Computed values

r2SCAN+rVV10 gives In-doped layered hexagonal GaN (16.7% of cation sites, layers held flat) (Ga40In8N48 SQS supercell, one configuration, coherent with wurtzite (0001) at +2% biaxial strain) an effective CN of Ga of 3.2, a d_mean(Ga), bond length of 1.889 Å, an effective CN of In of 3.9, a d_mean(In), bond length of 2.107 Å, an effective CN of N of 3.1 and a d_mean(N), bond length of 1.907 Å.
r2SCAN+rVV10 gives monoclinic (P21/c) Hf0.75Zr0.25O2 with Ga on 12.5% of the cation sites and compensating vacancies on 3.12% of the O sites (stress-free, one quasi-random Hf21Zr7Ga4O62 cell) an effective CN of Ga of 5.2, a d_mean(Ga), bond length of 1.969 Å, an effective CN of Hf of 6.4, a d_mean(Hf), bond length of 2.109 Å, an effective CN of Zr of 6.5 and a d_mean(Zr), bond length of 2.132 Å.
r2SCAN+rVV10 predicts that tetragonal (P42/nmc) Hf0.5Zr0.5O2 co-doped with 6.25 at.% Ga and 6.25 at.% P (cation basis) (zero stress, one Hf14Zr14Ga2P2O64 special quasirandom structure (SQS)) (remark: the tetragonal cell is distorted, and is tetragonal only on average) has an effective CN of Ga of 4.9, a d_mean(Ga), bond length of 1.934 Å, an effective CN of Hf of 6.3, a d_mean(Hf), bond length of 2.117 Å, an effective CN of Zr of 6.6 and a d_mean(Zr), bond length of 2.142 Å.
r2SCAN+rVV10 gives rock salt GaN with Sr on 4.17% of the cation sites and Ge on 4.17% of the cation sites (stress-free, one quasi-random Ga44Sr2Ge2N48 cell) an effective CN of Ga of 5.8, a d_mean(Ga), bond length of 2.110 Å, an effective CN of Ge of 6.0, a d_mean(Ge), bond length of 2.049 Å, an effective CN of Sr of 6.0 and a d_mean(Sr), bond length of 2.373 Å.
r2SCAN+rVV10 gives Li+Si co-substituted GaN in the zinc blende structure (cation site fractions: Li 12.5%, Si 25%) (zero stress, one Ga30Si12Li6N48 special quasirandom structure (SQS)) an effective CN of Ga of 3.8, a d_mean(Ga), bond length of 1.930 Å, an effective CN of Li of 3.8, a d_mean(Li), bond length of 1.979 Å, an effective CN of Si of 3.9 and a d_mean(Si), bond length of 1.764 Å.
r2SCAN+rVV10 gives wurtzite GaN with 37.5% Mg and 12.5% Mo on the cation sublattice (zero stress, one Ga24Mg18Mo6N48 special quasirandom structure (SQS)) an effective CN of Ga of 3.7, a d_mean(Ga), bond length of 1.937 Å, an effective CN of Mg of 3.8, a d_mean(Mg), bond length of 2.061 Å, an effective CN of Mo of 3.8 and a d_mean(Mo), bond length of 1.867 Å.